{"formula": "monoclinic Ca2PdGa2", "sg": "C2/m, no. 12", "xc": "DFT-r2SCAN", "Pd 4d electron count per atom (filled states)": 9.4, "normalized first moment of the occupied Pd 4d projected density of states about E_F [eV]": -3.27, "Ga 4s electron count per atom (filled states)": 1.4, "normalized first moment of the occupied Ga 4s projected density of states about E_F [eV]": -6.14, "Ga 4p electron count per atom (filled states)": 2.7, "normalized first moment of the occupied Ga 4p projected density of states about E_F [eV]": -1.93}
{"formula": "tetragonal LaZrSb", "sg": "I4/mmm, no. 139", "xc": "r2SCAN+rVV10", "La 5d electron count per atom (filled states)": 2.3, "normalized first moment of the occupied La 5d projected density of states about E_F [eV]": -1.93, "La 4f electron count per atom (filled states)": 0.1, "normalized first moment of the occupied La 4f projected density of states about E_F [eV]": -1.69, "Zr 4d electron count per atom (filled states)": 3.1, "normalized first moment of the occupied Zr 4d projected density of states about E_F [eV]": -1.43}
{"formula": "tetragonal TaNb14Rh", "sg": "P4/mmm, no. 123", "xc": "DFT-r2SCAN", "Ta 5d electron count per atom (filled states)": 3.9, "normalized first moment of the occupied Ta 5d projected density of states about E_F [eV]": -1.71, "Nb 4d electron count per atom (filled states)": 4.2, "normalized first moment of the occupied Nb 4d projected density of states about E_F [eV]": -1.72, "Rh 4d electron count per atom (filled states)": 8.1, "normalized first moment of the occupied Rh 4d projected density of states about E_F [eV]": -3.04}
{"formula": "monoclinic BaTcO4Cl", "sg": "C2/m, no. 12", "xc": "DFT-r2SCAN", "Ba 5p electron count per atom (filled states)": 5.9, "Ba 5p-band center vs. VBM (occupied states) [eV]": -10.79, "Tc 4d electron count per atom (filled states)": 4.2, "Tc 4d-band center vs. VBM (occupied states) [eV]": -5.74, "O 2p electron count per atom (filled states)": 4.7, "O 2p-band center vs. VBM (occupied states) [eV]": -3.41}
{"formula": "triclinic VO2", "sg": "P-1, no. 2", "xc": "r2SCAN+U", "V 3d electron count per atom (filled states)": 3.0, "V 3d-band center vs. VBM (occupied states) [eV]": -3.60, "O 2p electron count per atom (filled states)": 4.8, "O 2p-band center vs. VBM (occupied states) [eV]": -4.04}
{"formula": "tetragonal Ni15IrGe4", "sg": "P4/mmm, no. 123", "xc": "DFT-r2SCAN", "Ge 4p electron count per atom (filled states)": 3.1, "normalized first moment of the occupied Ge 4p projected density of states about E_F [eV]": -4.99}
{"formula": "rhombohedral Li4Y3NpTe8", "sg": "R-3m, no. 166", "xc": "r2SCAN+rVV10", "Y 4d electron count per atom (filled states)": 1.8, "Np 6d electron count per atom (filled states)": 2.1, "Np 5f electron count per atom (filled states)": 4.2, "Np 5f-band center vs. VBM (occupied states) [eV]": -0.76, "Te 5s electron count per atom (filled states)": 1.7, "Te 5s-band center vs. VBM (occupied states) [eV]": -10.86}
{"formula": "hexagonal TlBi2", "sg": "P6/mmm, no. 191", "xc": "r2SCAN+rVV10", "Tl 6s electron count per atom (filled states)": 1.8, "normalized first moment of the occupied Tl 6s projected density of states about E_F [eV]": -5.86, "Tl 6p electron count per atom (filled states)": 1.4, "Bi 6s electron count per atom (filled states)": 1.9, "normalized first moment of the occupied Bi 6s projected density of states about E_F [eV]": -10.89, "Bi 6p electron count per atom (filled states)": 3.0}
{"formula": "Rh2MnAl", "sg": "Fm-3m", "xc": "DFT-r2SCAN", "Rh 4d electron count per atom (filled states)": 8.5, "normalized first moment of the occupied Rh 4d projected density of states about E_F [eV]": -2.82, "Mn 3d electron count per atom (filled states)": 5.5, "normalized first moment of the occupied Mn 3d projected density of states about E_F [eV]": -2.91, "Al 3p electron count per atom (filled states)": 2.2, "normalized first moment of the occupied Al 3p projected density of states about E_F [eV]": -3.80}
{"formula": "monoclinic RbCdAsO4", "sg": "P21/m, no. 11", "xc": "DFT-r2SCAN", "Rb 4p electron count per atom (filled states)": 6.0, "Rb 4p-band center vs. VBM (occupied states) [eV]": -8.63, "Cd 4d electron count per atom (filled states)": 9.9, "Cd 4d-band center vs. VBM (occupied states) [eV]": -6.12, "As 4s electron count per atom (filled states)": 0.5, "As 4s-band center vs. VBM (occupied states) [eV]": -7.60}
{"formula": "Nb2V4Ge3C3", "sg": "C2/c", "xc": "DFT-r2SCAN", "Ge 4p electron count per atom (filled states)": 2.8, "normalized first moment of the occupied Ge 4p projected density of states about E_F [eV]": -3.75, "C 2p electron count per atom (filled states)": 3.3, "normalized first moment of the occupied C 2p projected density of states about E_F [eV]": -4.69}
{"formula": "monoclinic Ba2Pt6SbP", "sg": "C2/m, no. 12", "xc": "DFT-r2SCAN", "Sb 5p electron count per atom (filled states)": 3.7, "normalized first moment of the occupied Sb 5p projected density of states about E_F [eV]": -4.23, "P 3p electron count per atom (filled states)": 3.6, "normalized first moment of the occupied P 3p projected density of states about E_F [eV]": -5.41}
{"formula": "cubic PtGeSe", "sg": "P213, no. 198", "xc": "DFT-r2SCAN", "Se 4p electron count per atom (filled states)": 4.4, "Se 4p-band center vs. VBM (occupied states) [eV]": -3.72}
{"formula": "C16H15N3O2", "sg": "P-1", "xc": "r2SCAN+rVV10", "N 2p electron count per atom (filled states)": 3.4, "N 2p-band center vs. VBM (occupied states) [eV]": -6.00}
{"formula": "Ba4LaRu3O12", "sg": "C2/m", "xc": "DFT-r2SCAN", "Ru 4d electron count per atom (filled states)": 5.8, "Ru 4d-band center vs. VBM (occupied states) [eV]": -4.29, "O 2p electron count per atom (filled states)": 4.9, "O 2p-band center vs. VBM (occupied states) [eV]": -3.63}
{"formula": "triclinic TaSeO5", "sg": "P1, no. 1", "xc": "DFT-r2SCAN", "Ta 5d electron count per atom (filled states)": 2.4, "Ta 5d-band center vs. VBM (occupied states) [eV]": -3.27, "Se 4p electron count per atom (filled states)": 1.7, "Se 4p-band center vs. VBM (occupied states) [eV]": -5.49, "O 2p electron count per atom (filled states)": 4.8, "O 2p-band center vs. VBM (occupied states) [eV]": -2.44}